1. TaSrF<sub>7</sub> in P2<sub>1</sub>/m, no. 11: r²SCAN0 total (electronic + ionic) dielectric constant 7.8